First-principles data

HSE predicts that an As dangling bond (back-bonded to two Ga and one In) with added F near the Al<sub>2</sub>O<sub>3</sub>/In<sub>0.5</sub>Ga<sub>0.5</sub>As(110) interface (in In<sub>0.5</sub>Ga<sub>0.5</sub>As, 1.0 Å from interface 2 (lower (110) face of In<sub>0.5</sub>Ga<sub>0.5</sub>As, against Al<sub>2</sub>O<sub>3</sub>)) (remark: one site in one model; shallow levels aren't counted; a lower structure may be missing; the passivant also bonds to other atoms; the passivant doesn't stay bonded at the defect; the defect moves or rebonds away from this site) has a thermodynamically stable charge state for E<sub>F</sub> at the In<sub>0.5</sub>Ga<sub>0.5</sub>As valence band maximum of 0.00 e and a thermodynamically stable charge state at E<sub>F</sub> = E<sub>CBM</sub> in In<sub>0.5</sub>Ga<sub>0.5</sub>As of -2 e.